Calculated properties

| Formula | Space group | Theory | Remark | Mixing enthalpy with respect to F-43m GaP and F-43m GaN [meV atom⁻¹] |
|---|---|---|---|---|
| Ga$_4$PN$_3$ | P-43m, no. 215 | PBE+D3(BJ) | doubtful: it includes the strain energy of another functional's geometry | 191.5 |